{"compound": "Hf on Ga's site with added H near the interface of amorphous Al2O3 on β-Ga2O3(-201)", "system": "interface 1, 2.3 Å deep in β-Ga2O3", "method": "DFT (r2SCAN)", "remark": "one site in one model; shallow levels aren't counted; its depth differs with its charge", "stable charge across the gap of β-Ga2O3 [e]": 2}